First-principles data

| Formula | System | Functional | Remark | Result |
|---|---|---|---|---|
| solid Ga(C7H9N)Cl2H (C7H9N has SMILES Cc1cncc(C)c1) | molecular solid crystallizing in P21/c, primitive cell containing 4 formula units | r²SCAN+rVV10//rev-vdW-DF2 | the same calculation in rev-vdW-DF2 missed its lab check on differences between like compounds; melting and decomposition are ignored | decadic logarithm of the saturation pressure p_sat in Pa at 25 °C -4.0; decadic logarithm of the saturation pressure p_sat in Pa at 100 °C 0.1; decadic logarithm of the saturation pressure p_sat in Pa at 150 °C 2.1; decadic logarithm of the saturation pressure p_sat in Pa at 200 °C 3.6; T_sub at a vapor pressure of 1 Torr 425 K |
| 8-formula-unit SrTiO3 perovskite supercell with 3 Sn substituted for Ti | single-domain crystal at 0 K modeled by one zero-stress SQS, strain held fixed, space group P1, pseudocubic lattice constants a ≤ b ≤ c | DFT-LDA | the same calculation in r2SCAN+rVV10 missed its lab check; functionals disagree on how polar it is; seems to include a switch that may be irreversible; the cell is polar, so this may be a frozen ferroelectric's response; omits the quantum motion that keeps real SrTiO3 non-polar | b-axis relative permittivity between −1 and +1 MV/cm 127; field-induced polarization at 1 MV/cm along the b axis, for the stiffer field polarity 7.82 μC cm⁻²; stored energy density at 1 MV/cm along the b axis for the stiffer field polarity 3.11 J/cm³; induced polarisation along the b axis at 1 MV/cm (softer polarity) 14.41 μC cm⁻²; b-axis energy storage density (ESD) at 1 MV/cm in the softer sense 3.16 J/cm³ |